Computed values

| Crystal | Space group | Method | Bulk modulus [GPa] | measured |
|---|---|---|---|---|
| Ag₂CrO₂ | P-3m1 | r2SCAN+U | 140 | - |
| Er₅CuS₄ | C2/m | r2SCAN+rVV10 | 95 | - |
| VSCl | C2/m | r2SCAN+rVV10 | 35 | - |
| Ti₃O₃N₂ | Cmcm | r²SCAN | 198 | - |
| Bi₂FeO₆ | P321 | r2SCAN+U | 144 | - |
| cubic sodium selenoantimonate | - | r2SCAN+rVV10 | 24 | - |
| Ni2Ge | P63/mmc | r²SCAN | 198 | - |
| AgHg₆F₁₂ | R-3 | r²SCAN | 77 | - |
| Ca₄Ti₄O₁₁ | P1 | r2SCAN+U | 156 | - |
| La₂SnAs | Cmcm | r2SCAN+rVV10 | 65 | - |
| Ni4B2S6O25 | P-3 | r2SCAN+U | 69 | - |
| La₂Ni₂Si | Immm | r2SCAN+rVV10 | 79 | - |
| Mn₄Fe₃Al | Immm | r²SCAN | 111 | - |
| MnNi₄ | Cmmm | r²SCAN | 195 | - |
| galena (lead sulfide) | Fm-3m | r2SCAN+rVV10 | 61 | bulk modulus 59.3 GPa (galena, single crystal, 298 K, from single-crystal elastic constants) |
| Heusler Fe₂TiSi | - | r2SCAN+rVV10 | 256 | - |
| BiSb₂Se₃ | P-3m1 | r2SCAN+rVV10 | 35 | - |
| ZrTiIr | I4mm | r²SCAN | 170 | - |
| Ca₃AgAl₃Ge₂ | P-62m | r²SCAN | 64 | - |
| ZrCuGe₂ | P4/nmm | r²SCAN | 126 | - |
| Zn₃SeS₂ | Imm2 | r²SCAN | 74 | - |
| Ca₂HoTaO₆ | P2₁/c | r²SCAN | 157 | - |
| CsLi₃Te₂ | C2/m | r²SCAN | 17 | - |
| HfSiAs | P4/nmm | r2SCAN+rVV10 | 135 | - |
| Sm₂Cu₂Cd | P4/mbm | r²SCAN | 69 | - |
| Ca2Pd3 | Immm | r2SCAN+rVV10 | 83 | - |
| Li₂ZnSiSe₄ | I-4 | r2SCAN+rVV10 | 42 | - |
| cubic Laves phase YRh₂ | - | r²SCAN | 167 | - |
| Zr2Ni2In | P4/mbm | r²SCAN | 139 | - |
| Gd4Si3 | I-43d | r²SCAN | 68 | - |
| Ba₃Al₃Si₂ | P6₃/mmc | r²SCAN | 46 | - |
| LiCeTiO₄ | P4/nmm | r²SCAN | 129 | - |